{"formula": "NaCaBiO3", "sg": "C2/c", "xc": "r2SCAN", "mean Bader effective charge QB of Na [e]": 0.86, "mean Bader effective charge QB of Ca [e]": 1.55, "mean Bader effective charge QB of Bi [e]": 1.77, "mean Bader effective charge QB of O [e]": -1.39}
{"formula": "Ni2Pt6Al", "sg": "P4_2/mnm", "xc": "r2SCAN", "mean Bader effective charge QB of Ni [e]": 0.43, "mean Bader effective charge QB of Pt [e]": -0.52, "mean Bader effective charge QB of Al [e]": 2.27}
{"formula": "NiIr3Ge4", "sg": "Pm", "xc": "r2SCAN", "mean Bader effective charge QB of Ni [e]": -0.01, "mean Bader effective charge QB of Ir [e]": -0.67, "mean Bader effective charge QB of Ge [e]": 0.50}
{"formula": "titanite-type NaTiO(PO4)", "xc": "r2SCAN", "mean Bader effective charge QB of Na [e]": 0.90, "mean Bader effective charge QB of Ti [e]": 2.39, "mean Bader effective charge QB of P [e]": 3.88, "mean Bader effective charge QB of O [e]": -1.43}
{"formula": "Tl8HgS4", "sg": "R-3m", "xc": "r2SCAN+rVV10", "mean Bader effective charge QB of Tl [e]": 0.50, "mean Bader effective charge QB of Hg [e]": -0.12, "mean Bader effective charge QB of S [e]": -0.97}
{"formula": "MgRu4Si3", "sg": "P4/mmm", "xc": "r2SCAN", "mean Bader effective charge QB of Mg [e]": 1.61, "mean Bader effective charge QB of Ru [e]": -0.91, "mean Bader effective charge QB of Si [e]": 0.68}
{"formula": "Hf6ZnIn", "sg": "P4/mmm", "xc": "r2SCAN", "mean Bader effective charge QB of Hf [e]": 0.41, "mean Bader effective charge QB of Zn [e]": -1.17, "mean Bader effective charge QB of In [e]": -1.31}
{"formula": "Hg3ZnSe4", "sg": "I-42m", "xc": "r2SCAN+rVV10", "mean Bader effective charge QB of Hg [e]": 0.43, "mean Bader effective charge QB of Zn [e]": 0.82, "mean Bader effective charge QB of Se [e]": -0.53}
{"formula": "ScNi3Ge2", "sg": "P6/mmm", "xc": "r2SCAN", "mean Bader effective charge QB of Sc [e]": 1.64, "mean Bader effective charge QB of Ni [e]": -0.39, "mean Bader effective charge QB of Ge [e]": -0.24}
{"formula": "Y5GeS4", "sg": "I4/m", "xc": "r2SCAN", "mean Bader effective charge QB of Y [e]": 1.75, "mean Bader effective charge QB of Ge [e]": -2.17, "mean Bader effective charge QB of S [e]": -1.65}
{"formula": "Na2LiCdF6", "sg": "P2_1/c", "xc": "r2SCAN", "mean Bader effective charge QB of Na [e]": 0.91, "mean Bader effective charge QB of Li [e]": 0.92, "mean Bader effective charge QB of Cd [e]": 1.63, "mean Bader effective charge QB of F [e]": -0.73}
{"formula": "NiPdSb6", "sg": "C2/m", "xc": "r2SCAN+rVV10", "mean Bader effective charge QB of Ni [e]": -0.24, "mean Bader effective charge QB of Pd [e]": -0.53, "mean Bader effective charge QB of Sb [e]": 0.13}
{"formula": "Mn3Ni4Ge4", "sg": "Immm", "xc": "r2SCAN", "mean Bader effective charge QB of Mn [e]": 0.84, "mean Bader effective charge QB of Ni [e]": -0.27, "mean Bader effective charge QB of Ge [e]": -0.36}
{"formula": "Ta2Ni", "sg": "Fmmm", "xc": "r2SCAN", "mean Bader effective charge QB of Ta [e]": 0.41, "mean Bader effective charge QB of Ni [e]": -0.82}
{"formula": "CuAuSb", "sg": "F-43m", "xc": "r2SCAN", "mean Bader effective charge QB of Cu [e]": 0.14, "mean Bader effective charge QB of Au [e]": -0.46, "mean Bader effective charge QB of Sb [e]": 0.32}
{"formula": "Co6ZnGa5", "sg": "Cmmm", "xc": "r2SCAN", "mean Bader effective charge QB of Co [e]": -0.29, "mean Bader effective charge QB of Zn [e]": 0.25, "mean Bader effective charge QB of Ga [e]": 0.30}